Ti₂PtNiGe₂ in No. 160 / DFT-PBEsol / bulk modulus: 162 GPa
Co₄NiCu₃ in No. 166 / DFT-PBEsol / lattice constant a: 4.951 Å / lattice constant c: 12.13 Å / density: 9.383 g/cm³ / mean distance to the nearest neighbour: 2.475 Å / shortest distance from Co to its first shell of neighbours: 2.475 Å / longest distance from Co to its first shell of neighbours: 2.476 Å